Simulation summary

MoS₃SeW (Pnma) by HSE06 hybrid DFT → theoretical band gap 1.7 eV
AsK₃Se₃W (Pnma) by r2SCAN meta-GGA → formation energy -0.9 eV/atom
AlGa₂IrO₆(100) (P2₁/m) by the study of adsorption in HSE06 (starting from r2SCAN's structures) (remark: at this coverage) → adsorption energy of H by HSE06 1.74 eV
InMgS₄Sc(010) (P2/c) by r2SCAN+rVV10 → surface energy 1.0 J/m2